FeAsCl(010) (Pmn2_1, no. 31), film thickness 17.2 Å by DFT-PBE (remark: doubtful) → calculated minimum direct band gap 0.226 eV
L10 PdPt by DFT-PBE → ΔE_mix vs. Fm-3m Pt and Fm-3m Pd -29.91 meV per atom
Bi4Te2Se (R-3m), (11-20) surface, 11.0 Å film by DFT-PBE (remark: doubtful: it includes the strain energy of another functional's geometry) → surface energy per unit area 0.47 J/m2
MnFe2 (Fmmm), (001) surface, 5.9 Å film by DFT-PBEsol → calculated energy gap 0.00 eV